Simulation summary

r2SCAN molecular dynamics gives the recoil ejection of Cl from the surface of Cl/Si(100) at a coverage of 13.5 nm⁻² (substrate initially bare with p(2×2) buckled dimers) (Cl recoil perpendicular to and away from the surface, outermost site, 1 Cl–Si surface bond, cell area 1.18 nm², 0 K) (remark: this method missed its lab check on differences between elements' cohesive energies) an Eth for recoil ejection of 5.60 eV and a threshold recoil energy divided by the unrelaxed removal energy of 1.29.